According to r2SCAN, Zr₄AsP₂ (Cmcm, no. 63) has an absorption cross section per particle volume (C_abs/V) for a small sphere immersed in water, 400 to 700 nm of 18 μm²/μm³ and an absorption cross section per particle volume (C_abs/V) for a small sphere immersed in water, 700 to 1350 nm of 5.8 μm²/μm³.